{"compound": "Si vacancy with added 3 H near the interface of SiO2 on the polar faces of 4H-SiC", "system": "0.7 Å from the SiO2/4H-SiC(0001) Si-face interface (interface 1), on the 4H-SiC side", "method": "DFT (r2SCAN)", "remark": "one site in one model; shallow levels aren't counted", "most stable defect charge state at the valence-band edge of 4H-SiC [e]": 0.00, "equilibrium charge state at E_F = E_C in 4H-SiC [e]": -1}